DFT results

harmonic transition-state theory on optB88-vdW//rev-vdW-DF2 gives the bond-breaking step CH3OH* → CH2OH* + H* on oxygen-precovered ruthenium (0001), 5.9 O nm⁻² (slab area 1.02 × 10⁻¹⁴ cm² per cell) (remark: the same calculation in rev-vdW-DF2 missed its lab check on clean surfaces' barriers; the barrier may be too high, as the path starts above the reactants' lowest state; any barrier to entering the layer is left out) a log10(reaction probability per collision from the gas) at 300 °C, site blocking by the layer ignored of -4.4.

harmonic transition-state theory on RPBE//rev-vdW-DF2 predicts that the reaction Rh(MeCp)(chd)* → Rh(chd)* + (MeCp)* on Rh(211) precovered with 7.3 CO per nm² (1.78 nm² cell, chd: 1,3-cyclohexadiene) (remark: may be too fast, as any rise to the separated fragments isn't counted) has a log10(reaction probability per collision from the gas) at 300 °C, site blocking by the layer ignored of -29.8.

harmonic transition-state theory on rev-vdW-DF2 gives the H abstraction step Mo((CH3)3CN)2Cl2* → Mo(CH3C(CH2)(CH3)N)((CH3)3CN)Cl2* + H* on molybdenum(110) at an Al precoverage of 14.3 nm⁻² (slab area 1.75 × 10⁻¹⁴ cm² per cell) (remark: this method missed its lab check on clean surfaces' barriers; may be too fast, as any rise to the separated fragments isn't counted) a log10 γ at 300 °C, γ = reaction probability per gas-surface collision of 0.0.